First-principles data

[harmonic transition-state theory on RPBE//rev-vdW-DF2] the reaction NH3* + F* → NH2* + HF* on Mo(110): 200 °C forward rate constant per site at unit coverages, log10(k/s⁻¹) = 2.6, 300 °C forward rate constant per site at unit coverages, log10(k/s⁻¹) = 4.3, 400 °C forward rate constant per site at unit coverages, log10(k/s⁻¹) = 5.5, log10 of the reverse rate constant in s⁻¹ at 300 °C, per site at unit coverages = 10.3
[harmonic transition-state theory on rev-vdW-DF2] elementary step CH2CHCCH* → CH2CHCC* + H* on the Si-terminated (011) surface of PtSi (axes b < a < c) (remark: this method missed its lab check on barriers): 200 °C forward rate constant, log10(k/s⁻¹) = -6.6, 300 °C forward rate constant, log10(k/s⁻¹) = -3.1, 400 °C forward rate constant, log10(k/s⁻¹) = -0.7, log10 of the reactive sticking probability at 300 °C = 0.0
[harmonic transition-state theory on r2SCAN+rVV10//rev-vdW-DF2] the reaction BOC(CF3)(CHC(CF3)(O))* → hfac* + B* on Rh(111), hfac: hexafluoroacetylacetonate (remark: the same calculation in rev-vdW-DF2 missed its lab check on barriers; the slab's lower magnetic state isn't used): 200 °C forward rate constant, log10(k/s⁻¹) = -3.0, 300 °C forward rate constant, log10(k/s⁻¹) = -0.3, 400 °C forward rate constant, log10(k/s⁻¹) = 1.7, log10 of the reverse rate constant in s⁻¹ at 300 °C, per site at unit coverages = 6.3
[harmonic transition-state theory on rev-vdW-DF2] breakdown of Al(CH3)2Cl2 already adsorbed on Al/Sc-terminated Al3Sc(111) into Al(CH3)Cl2* and CH3* (remark: this method missed its lab check on barriers; a lower path, on which other bonds change too, may exist; only an estimate, as no saddle converged): 200 °C forward rate constant, log10(k/s⁻¹) = 2.5, 300 °C forward rate constant, log10(k/s⁻¹) = 4.0, 400 °C forward rate constant, log10(k/s⁻¹) = 5.1, log10 of the reverse rate constant in s⁻¹ at 300 °C, per site at unit coverages = 2.1
[harmonic transition-state theory on optB88-vdW//rev-vdW-DF2] the reaction Ta(NH3)Cl2* → Ta(NH2)Cl2* + H* on N-terminated ε-TaN(10-11) (remark: the same calculation in rev-vdW-DF2 missed its lab check on barriers): 200 °C forward rate constant, log10(k/s⁻¹) = 6.1, 300 °C forward rate constant, log10(k/s⁻¹) = 7.2, 400 °C forward rate constant, log10(k/s⁻¹) = 7.9, log10 of the reverse rate constant in s⁻¹ at 300 °C, per site at unit coverages = -5.4
[harmonic transition-state theory on RPBE//rev-vdW-DF2] reaction Ru(PhEt)(chd)* → Ru(cyclo[C(CHCH3)CHCHCHCHCH])(chd)* + H* on Ru(0001) precovered with 5.0 O per nm², 1.59 nm² cell, PhEt: ethylbenzene, chd: 1,3-cyclohexadiene (remark: may be too fast, as any rise to the separated fragments isn't counted; the reactant is unbound in this method, so this means little): 200 °C forward rate constant, log10(k/s⁻¹) = 7.4, 300 °C forward rate constant, log10(k/s⁻¹) = 8.3, 400 °C forward rate constant, log10(k/s⁻¹) = 9.0
[harmonic transition-state theory on r2SCAN+rVV10//rev-vdW-DF2] loss of N(CH3)3 from surface-bound AlH2(N(CH3)3), giving AlH2* + N(CH3)3*, on Al/Ir-terminated IrAl(110) (remark: the same calculation in rev-vdW-DF2 missed its lab check on barriers; a bond is so stretched that an adsorbate may be little more than its pieces; only an estimate, as no saddle converged): 200 °C forward rate constant, log10(k/s⁻¹) = 4.0, 300 °C forward rate constant, log10(k/s⁻¹) = 5.7, 400 °C forward rate constant, log10(k/s⁻¹) = 7.0, log10 of the reverse rate constant in s⁻¹ at 300 °C, per site at unit coverages = 7.3
[harmonic transition-state theory on r2SCAN+rVV10//rev-vdW-DF2] surface reaction CHOH(ads) → COH(ads) + H(ads) on C49-TiSi2(021) with Si termination (lattice parameters a < c < b) (remark: the same calculation in rev-vdW-DF2 missed its lab check on barriers): 200 °C forward rate constant, log10(k/s⁻¹) = 5.0, 300 °C forward rate constant, log10(k/s⁻¹) = 6.4, 400 °C forward rate constant, log10(k/s⁻¹) = 7.5, log10 of the reverse rate constant in s⁻¹ at 300 °C, per site at unit coverages = 3.5
[harmonic transition-state theory on optB88-vdW//rev-vdW-DF2] reaction Si2* → 2 Si* on Ru/Si-terminated CsCl-type RuSi(110) (remark: the same calculation in rev-vdW-DF2 missed its lab check on barriers): 200 °C forward rate constant, log10(k/s⁻¹) = 5.4, 300 °C forward rate constant, log10(k/s⁻¹) = 6.8, 400 °C forward rate constant, log10(k/s⁻¹) = 7.8, log10 of the reverse rate constant in s⁻¹ at 300 °C, per site at unit coverages = 8.6
[harmonic transition-state theory on RPBE//rev-vdW-DF2] elementary step TiF2* → TiF* + F* at the N/Ti-terminated (100) surface of TiN: 200 °C forward rate constant, log10(k/s⁻¹) = -0.5, 300 °C forward rate constant, log10(k/s⁻¹) = 1.9, 400 °C forward rate constant, log10(k/s⁻¹) = 3.7, log10 of the reverse rate constant in s⁻¹ at 300 °C, per site at unit coverages = 11.9
[harmonic transition-state theory on r2SCAN+rVV10//rev-vdW-DF2] reaction SiCl2N(CH3)2* → N(CH3)2* + SiCl2* on Si-terminated IrSi(011) (axes b < a < c) (remark: the same calculation in rev-vdW-DF2 missed its lab check on barriers): 200 °C forward rate constant, log10(k/s⁻¹) = 7.5, 300 °C forward rate constant, log10(k/s⁻¹) = 8.6, 400 °C forward rate constant, log10(k/s⁻¹) = 9.3, log10 of the reverse rate constant in s⁻¹ at 300 °C, per site at unit coverages = 8.4
[harmonic transition-state theory on RPBE//rev-vdW-DF2] the reaction Al(N(CH3)2)3* + Ta(CH3)3Cl2* → Al(N(CH3)2)3Cl* + Ta(CH3)3Cl* on Al-terminated Al3Ta(110) (remark: an adsorbed state has a lower form, perhaps behind a barrier): 200 °C forward rate constant per site at unit coverages, log10(k/s⁻¹) = -7.2, 300 °C forward rate constant per site at unit coverages, log10(k/s⁻¹) = -4.3, 400 °C forward rate constant per site at unit coverages, log10(k/s⁻¹) = -2.2